Computed values

Compound	Symmetry	Method	Remark	Result
Cs2LiGdCl6	Fm-3m	PBE+U	-	net spin moment 0.7 μB/atom
SrMg2	I4/mmm	r2SCAN	doubtful: it includes the strain energy of another functional's geometry	energy per atom referenced to the P63/mmc structure 96.84 meV per atom